Computed values

Compound & Symmetry & Functional & Remark & Result \\
\hline
MgAl$_{8}$O$_{12}$(NO$_{3}$)$_{2}$ & No. 147 & r2SCAN+rVV10 & - & volume 10 Å³ per atom \\
AuAlGeSe$_{4}$ & No. 82 & r²SCAN & - & bulk modulus 41 GPa \\
Rh2O3 & Ia-3 & r²SCAN & - & electronic permittivity by r2SCAN 17.22 \\
CaPo & P63/mmc & r2SCAN+rVV10 & - & energy above competing phases 16 meV/atom \\
TeO$_{2}$ & No. 19 & r2SCAN+D4 & with a line 75% as strong at 423 cm⁻¹ & strongest Raman line above 50 cm⁻¹ 676 cm⁻¹ \\
Sc$_{3}$SiO & No. 221 & PBEsol & - & volume 16 Å³ per atom \\
Na4Ag3Al10Si4 & P4/nmm & r²SCAN & - & volume 19 Å³ per atom \\
(1 0 0)-oriented CdGa$_{2}$GeAs$_{4}$ surface & No. 31 & r2SCAN+rVV10 & - & surface energy 0.7 J/m² \\
Y$_{5}$HfN$_{6}$ & No. 12 & r²SCAN & - & shear modulus 140 GPa; Young's modulus 335 GPa \\
ZnGa$_{2}$SnN$_{4}$ & No. 31 & r²SCAN & - & volume 12 Å³ per atom \\
GeSbTe & P3m1 & r2SCAN+rVV10 & - & magnetic moment 0.0 μB per atom \\
BaWSiN4 & P63 & r²SCAN & - & calculated least direct gap 3.16 eV \\